Simulation summary

## H-covered Ge(001)-2×1, with its top layer of Si, loss peak (mostly the Si-H stretch of SiH2 bonded to two Ge; the lower in wavenumber of 2 such) in the infrared difference spectrum (after less before, reacting groups only, field normal to the surface, 20 cm-1 line width) of the step H* + H* → H2(g) (with both atoms from the first of two neighbouring top atoms that aren't dimerised (SiH-H and SiH-H); each site atom also has an outer H), 2.6 nm² cell
r2SCAN+rVV10 results
remark: not checked against measurements; this method's intensities are noisy on Si and Ge, and weak ones by twofold or more; the product may have lower forms
per-cell reduction in infrared intensity IIR, from peak height as a single-line equivalent: 6.8 km/mol

## Si(100)-(2×1):H with one H bonded to each Si of every dimer, loss peak (mostly the Si-H stretch of SiH bonded to three Si) in the infrared difference spectrum (after less before, reacting groups only, field normal to the surface, 20 cm-1 line width) of the step Si-H* + RuCp2 → Si-Ru(C5H5)* + CpH, 1.2 nm² cell
r2SCAN+rVV10 results
remark: not checked against measurements; this method's intensities are noisy on Si and Ge, and weak ones by twofold or more; the product may have lower forms
per-cell reduction in infrared intensity IIR, from peak height as a single-line equivalent: 71 km/mol

## β-Si3N4(0001) with surface densities of 6.0 nm⁻² for NH2 and 6.0 nm⁻² for NH, loss peak (mostly the twist of NH2 bonded to two Si) in the infrared difference spectrum (after less before, reacting groups only, field normal to the surface, 20 cm-1 line width) of the step N-MoF5* + N2H4 → N-MoF4(NHNH2)* + HF (earlier: MoF6 binds at N-H and loses F as HF; one surface proton had also moved), 1.5 nm² cell
r2SCAN+rVV10 results
remark: not checked against measurements; the product may have lower forms
per-cell reduction in infrared intensity IIR, from peak height as a single-line equivalent: 45 km/mol

## α-cristobalite SiO2(101) surface with 4.9 single silanol groups per nm², loss peak (mostly the O-H stretch of weakly hydrogen-bonded OH bonded to Si) in the infrared difference spectrum (after less before, reacting groups only, field normal to the surface, 20 cm-1 line width) of the step O-H* + Si(nPr)Cl3 → O-Si(nPr)Cl2* + HCl, 1.6 nm² cell
r2SCAN+rVV10 results
remark: not checked against measurements; the product may have lower forms
per-cell reduction in infrared intensity IIR, from peak height as a single-line equivalent: 18 km/mol

## surface-hydroxylated α-Al2O3(0001) with bridge-bonded OH at an areal density of 15.3 nm⁻², loss peak (mostly the O-H stretch of OH bonded to two Al) in the infrared difference spectrum (after less before, reacting groups only, field normal to the surface, 20 cm-1 line width) of the step O-H* + O-MoF5* → (O)2MoF4* + HF (earlier: MoF6 binds at O-H and loses F as HF), 1.4 nm² cell
r2SCAN+rVV10 results
remark: not checked against measurements; the product may have lower forms
per-cell reduction in infrared intensity IIR, from peak height as a single-line equivalent: 14 km/mol

## (-111) facet of monoclinic HfO2 hydroxylated to 2.3 terminal and 2.3 bridging OH sites per nm², loss peak (mostly the O-H stretch of OH bonded to Hf) in the infrared difference spectrum (after less before, reacting groups only, field normal to the surface, 20 cm-1 line width) of the step O-H* + HfBr4 → O-HfBr3* + HBr, 1.3 nm² cell
r2SCAN+rVV10 results
remark: not checked against measurements; the product may have lower forms
per-cell reduction in infrared intensity IIR, from peak height as a single-line equivalent: 13 km/mol

## hydroxylated wurtzite ZnO(0001), with 5.6 bridging OH per nm², loss peak (mostly the O-H stretch of OH bonded to three Zn) in the infrared difference spectrum (after less before, reacting groups only, field normal to the surface, 20 cm-1 line width) of the step O-H* + MoO2Cl2 → O-MoO2Cl* + HCl, 1.1 nm² cell
r2SCAN+rVV10 results
remark: not checked against measurements; the slab has an unscreened polarization field; the product may have lower forms
per-cell reduction in infrared intensity IIR, from peak height as a single-line equivalent: 2.6 km/mol